Computed values

With Stillinger-Weber (force field), we obtain for tetragonal ordered Hg0.5Zn0.5Te in P-4m2, tetragonal a mean atomic volume of 30.9 A^3/atom.